Calculated properties

rev-vdW-DF2 run on Ti substituted for a single top-layer N atom at the (100) face of TiN, Ti shifts off the site during geometry optimization (remark: magnetic, but relaxed without spin; metastable, as the impurity lies lower away from the site) finished: vertical position of Ti above the clean surface's outermost atoms = 1.35 angstrom, deviation of the titanium atom from the regular lattice position = 1.35 angstrom, nearest Ti–Ti distance for the Ti atom = 2.68 angstrom, Bader effective charge of Ti = -0.12 e, maximum host-atom displacement = 0.13 angstrom